Formula	Symmetry	Method	Result	experiment
trigonal Ba3Nb2O9Zn	P-3m1	HSE06	ε_inf 4.45; refractive index n 2.11; n_max − n_min 0.022; normal-incidence reflectivity from ε_∞ 0.127; electronic polarizability volume 26.3 Å³ per formula unit	-
rhombohedral AlO3Sb	R-3	r²SCAN and r²SCAN+rVV10	ε_inf 3.66; ε_ionic 3.48; refractive index n 1.91; n_max − n_min 0.071; normal-incidence reflectivity from ε_∞ 0.098; electronic polarizability volume 7.78 Å³ per formula unit	-
orthorhombic Ca2CdP2	Cmc21	r2SCAN	ε_inf 8.31; ε_ionic 8.02; refractive index n 2.88; n_max − n_min 0.054; normal-incidence reflectivity from ε_∞ 0.235; electronic polarizability volume 20.1 Å³ per formula unit	-
orthorhombic As2Ba5O2	Ima2	HSE06	ε_inf 6.23; refractive index n 2.50; n_max − n_min 0.087; normal-incidence reflectivity from ε_∞ 0.183; electronic polarizability volume 43.3 Å³ per formula unit	-
BiB2O4(OH)	P31	r2SCAN	ε_inf 3.92; ε_ionic 15.9; refractive index n 1.98; n_max − n_min 0.002; normal-incidence reflectivity from ε_∞ 0.108; electronic polarizability volume 10.2 Å³ per formula unit	-
tetragonal Bi2ClO4Sm	P4/mmm	r2SCAN	ε_inf 5.14; ε_ionic 22.2; refractive index n 2.27; n_max − n_min 0.159; normal-incidence reflectivity from ε_∞ 0.150; electronic polarizability volume 19.0 Å³ per formula unit	-
triclinic CaB3O3(OH)5·H2O	P-1	r²SCAN and r²SCAN+rVV10	ε_inf 2.44; ε_ionic 2.49; refractive index n 1.56; n_max − n_min 0.056; normal-incidence reflectivity from ε_∞ 0.048; electronic polarizability volume 13.0 Å³ per formula unit	refractive index 1.535 (meyerhofferite, single tabulated value)
tetragonal BeCu2SiTe4	I-42m	r²SCAN and r²SCAN+rVV10	ε_inf 10.7; ε_ionic 1.23; refractive index n 3.27; n_max − n_min 0.115; normal-incidence reflectivity from ε_∞ 0.283; electronic polarizability volume 36.1 Å³ per formula unit	-
rhombohedral P2S6Ti	R3	r²SCAN and r²SCAN+rVV10	ε_inf 7.48; ε_ionic 4.59; refractive index n 2.73; n_max − n_min 0.639; normal-incidence reflectivity from ε_∞ 0.216; electronic polarizability volume 32.4 Å³ per formula unit	-
Ruddlesden-Popper BaFe2La2O7	-	r²SCAN+U and HSE06	ε_inf 4.96; ε_ionic 29.0; refractive index n 2.23; n_max − n_min 0.031; normal-incidence reflectivity from ε_∞ 0.144; electronic polarizability volume 21.9 Å³ per formula unit	-
triclinic BLi3O8P2	P-1	r2SCAN	ε_inf 2.48; ε_ionic 4.06; refractive index n 1.57; n_max − n_min 0.042; normal-incidence reflectivity from ε_∞ 0.050; electronic polarizability volume 11.0 Å³ per formula unit	-
triclinic Sr2B5O9(OH)·H2O	P1	HSE06	ε_inf 2.57; refractive index n 1.60; n_max − n_min 0.033; normal-incidence reflectivity from ε_∞ 0.054; electronic polarizability volume 17.2 Å³ per formula unit	-
monoclinic As3PSr6	P21/c	HSE06	ε_inf 6.77; refractive index n 2.60; n_max − n_min 0.046; normal-incidence reflectivity from ε_∞ 0.198; electronic polarizability volume 53.7 Å³ per formula unit	-
tetragonal In2S4Te	I4/m	HSE06	ε_inf 7.04; refractive index n 2.65; n_max − n_min 0.371; normal-incidence reflectivity from ε_∞ 0.205; electronic polarizability volume 28.5 Å³ per formula unit	-
triclinic Lu3O7Ta	P-1	HSE06	ε_inf 4.05; refractive index n 2.01; n_max − n_min 0.061; normal-incidence reflectivity from ε_∞ 0.113; electronic polarizability volume 16.8 Å³ per formula unit	-
orthorhombic CaNaO4V	Cmcm	r2SCAN	ε_inf 3.15; ε_ionic 9.73; refractive index n 1.77; n_max − n_min 0.027; normal-incidence reflectivity from ε_∞ 0.078; electronic polarizability volume 9.65 Å³ per formula unit	-
orthorhombic Be2K2O15Si6	Cmc21	HSE06	ε_inf 2.30; refractive index n 1.52; n_max − n_min 0.006; normal-incidence reflectivity from ε_∞ 0.042; electronic polarizability volume 23.9 Å³ per formula unit	-
MgCd3Te4	Amm2	r²SCAN and r²SCAN+rVV10	ε_inf 6.71; ε_ionic 2.78; refractive index n 2.59; n_max − n_min 0.004; normal-incidence reflectivity from ε_∞ 0.196; electronic polarizability volume 42.9 Å³ per formula unit	-
orthorhombic AgRbSe3U	Cmcm	r²SCAN+rVV10 and HSE06	ε_inf 5.89; ε_ionic 5.54; refractive index n 2.43; n_max − n_min 0.517; normal-incidence reflectivity from ε_∞ 0.173; electronic polarizability volume 25.2 Å³ per formula unit	-
monoclinic Ca2CrO6Ru	P21/c	HSE06	ε_inf 6.32; refractive index n 2.51; n_max − n_min 0.033; normal-incidence reflectivity from ε_∞ 0.186; electronic polarizability volume 16.9 Å³ per formula unit	-
VP2O7	C2/c	r²SCAN+U and HSE06	ε_inf 2.82; ε_ionic 2.66; refractive index n 1.68; n_max − n_min 0.053; normal-incidence reflectivity from ε_∞ 0.064; electronic polarizability volume 10.9 Å³ per formula unit	-
tetragonal Ag3ClCrO4	P4/nmm	HSE06	ε_inf 4.67; refractive index n 2.16; n_max − n_min 0.032; normal-incidence reflectivity from ε_∞ 0.135; electronic polarizability volume 18.7 Å³ per formula unit	-
orthorhombic CaGa2O4	Pna21	HSE06	ε_inf 3.13; refractive index n 1.77; n_max − n_min 0.042; normal-incidence reflectivity from ε_∞ 0.077; electronic polarizability volume 9.04 Å³ per formula unit	CaGa2O4 (phase not stated): refractive index 1.778 (at 589 nm, greatest principal value)
LiBeP	P4/nmm	HSE06	ε_inf 7.43; refractive index n 2.73; n_max − n_min 0.288; normal-incidence reflectivity from ε_∞ 0.215; electronic polarizability volume 6.36 Å³ per formula unit	-